{"compound": "adsorbed Cu monomer on compressively strained Al(111) (3%, biaxial)", "method": "transition-state theory on RPBE with r2SCAN+rVV10's prefactor", "remark": "not checked against measurements; the prefactor is assumed, and may be tenfold off", "k_ex per path, adatom ↔ surface atom (T = 25 °C) [s⁻¹]": 3400, "k_ex per path, adatom ↔ surface atom (T = 100 °C) [s⁻¹]": 200000, "k_ex per path, adatom ↔ surface atom (T = 250 °C) [s⁻¹]": 2.1e+07, "k_ex per path, adatom ↔ surface atom (T = 400 °C) [s⁻¹]": 2.8e+08}